DFT results

Cl5MnSc (space group C2/c, #15) was studied in PBEsol, where its net magnetic moment μ equals 0.7 μB/atom.
Within PBEsol, Au3BaGe (space group I4mm, #107) is found to have an electronic density of states near the Fermi level (within about 0.2 eV) of 0.405 states/eV per atom.
Within HSE06, CoYZn4 (space group F-43m, #216) (at 5 gigapascals) is found to have a computed band gap E_g of 0.0 eV.
Co3Hf2Zn (space group P-3m1, #164) was studied in PBEsol, where its average volume per atom equals 14 Å³/atom.
TiNi4Zn2Ge (space group Immm) was studied in HSE06, where its computed band gap E_g equals 0.0 eV.
CoPdSi (space group P63/mmc) was studied in r²SCAN, where its formation energy equals -0.3 eV/atom.
As measured, TiRh3 (Pm-3m) has a = 3.821 Å (AuCu3 type) and a density of 10.51 g/cm³. Within r²SCAN, TiRh3 (space group Pm-3m) is found to have an a-axis lattice constant of 3.825 Å, a D_calc of 10.58 g/cm3, an average nearest-neighbor distance of 2.705 Å, a shortest Ti–X distance (X in the first shell) of 2.705 Å and a d_max from Ti to its first coordination shell of 2.705 Å.
Within PBEsol+D3(BJ), GaInTe2 (space group P3m1, #156) (remark: doubtful: the gap is so narrow that the bands may be inverted) is found to have a hole effective mass m_h* harmonically averaged over directions of 0.117 m₀.
Al3B2InN6 (space group P3m1, #156) (at 10 gigapascals) was studied in PBEsol, where its hole effective mass m_h* harmonically averaged over directions equals 0.990 m₀.
Within HSE06, Y2TaNbSi2 (space group P-4m2) is found to have a computed band gap E_g of 0.0 eV.
Within PET-OMat-S (machine-learned potential), Al2CoPd6 (space group Fmmm, #69) ((001) in-plane biaxial strain of +1%) is found to have an average volume per atom of 15 Å³/atom.
Ag3AsCd2O6 (space group C2/m, #12) was studied in LDA, where its electronic density of states near the Fermi level (within about 0.4 eV) equals 0.179 states/eV per atom.
GaO6V2 (space group C2/m, #12) was studied in WC, where its electronic density of states near the Fermi level (within about 0.2 eV) equals 0.417 states/eV per atom, its spin polarisation near the Fermi level equals 88.41 % and its largest on-site spin moment equals 0.370 Bohr magnetons.
Within PET-OMat-S (machine-learned potential), CoMgV2 (space group F-43m, #216) is found to have a lowest q = 0 optical phonon frequency ν_opt (minus sign if imaginary) of 169.8 1/cm.
MoSe4Zr (space group P2/m, #10) was studied in r2SCAN+rVV10, where its electronic density of states near the Fermi level (within about 0.2 eV) equals 0.631 states/eV per atom.
Within SOGGA11, Ca3HgZn3 (space group Imm2, #44) (remark: doubtful: it includes the strain energy of another functional's geometry) is found to have a formation energy of -0.3 eV/atom.
Within r2SCAN+rVV10, Cl3Si (space group R-3, #148) is found to have an electron band mass of 1.67 m₀.
Ta4V3 (space group P6/mmm) was studied in r²SCAN, where its compression modulus equals 203 GPa.
LiZnSeH (space group R-3m) was studied in M11-L, where its computed direct band gap equals 3.330 eV.
CsGe2KP2 (space group P3m1, #156) was studied in PBEsol, where its average volume per atom equals 26 Å³/atom.
GaIn3SSe2Te (space group Cm, #8) (Cm ordering, 50% unlike pairs) was studied in r2SCAN+D3(BJ), where its hole effective mass m_h* harmonically averaged over directions equals 0.268 m₀ and its ΔE vs. Pm order equals 6.056 meV atom⁻¹.
In2ScAlO6 (space group C2/m) was studied in PBEsol, where its average volume per atom equals 11 Å³/atom.
Cd3HgSe4 (space group Pm-3m, #221) was studied in r2SCAN+D3(BJ), where its electronic density of states near the Fermi level (within about 0.2 eV) equals 0.175 states/eV per atom.
HgMg2STe4Zn2 (space group P1, #1) (with the lattice vectors of HgZn2Cd2STe4) was studied in r²SCAN, where its hole effective mass m_h* harmonically averaged over directions equals 0.340 m₀.